| formula | space group | functional | result |
|---|---|---|---|
| ZnAu₂Ag₈ | C2/m | r²SCAN | calculated band gap 0.00 eV |
| Sn₃MgTe₄ | P4/mmm | r2SCAN+rVV10 | Vzz at the Mg nucleus -0.78 ×10²¹ V/m²; EFG asymmetry parameter η at the Mg site 0.00; modulus of the magnesium nuclear quadrupole coupling e²Qq/h 3.76 MHz; highest nuclear quadrupole resonance frequency of magnesium 1.13 MHz |
| PtTl₂BrCl₅ | I4mm | r2SCAN+rVV10 | calculated SOC-corrected minimum direct gap 1.54 eV |
| Fe₃ZnCs₂F₁₂ | C2/m | r2SCAN+U | ΔHf -2.77 eV/atom |